{"formula": "ordered Mg0.5Zn0.5O", "sg": "Pmn2_1", "xc": "LDA", "average volume per atom [Å3/atom]": 12.1}
{"formula": "NbCo2Al3", "sg": "P4/mmm", "xc": "AM05", "average volume per atom [Å3/atom]": 12.9}
{"formula": "Ga2C", "sg": "P6_3/mmc", "xc": "PET-MAD-S 1.6 (machine-learned potential)", "average volume per atom [Å3/atom]": 13.8}
{"formula": "ordered AlAs0.2Sb0.8", "sg": "Imm2", "xc": "r2SCAN", "average volume per atom [Å3/atom]": 28.1}
{"formula": "CdHgBeSe3", "sg": "Imm2", "xc": "BLYP", "average volume per atom [Å3/atom]": 26.9}
{"formula": "PtNiTa6", "sg": "Pm-3", "xc": "PBEsol", "average volume per atom [Å3/atom]": 16.5}
{"formula": "Ag4CuSi", "sg": "P4/mmm", "xc": "AM05", "average volume per atom [Å3/atom]": 17.5}
{"formula": "InNi4Sc", "sg": "F-43m", "xc": "r2SCAN", "average volume per atom [Å3/atom]": 13.3}